DFT results

We ran r2SCANh on SrCaLaBiO6 [P21] and found that its total (electronic + ionic) dielectric constant is 18.7. When Sr2ZnAl [Amm2] is calculated with r2SCAN, for the best-conducting or the mean polarisation (remark: above a zero of ε1 at 2.28 eV that is too damped to count), the lowest plasmon energy (best-conducting or mean polarization) is 9.89 eV.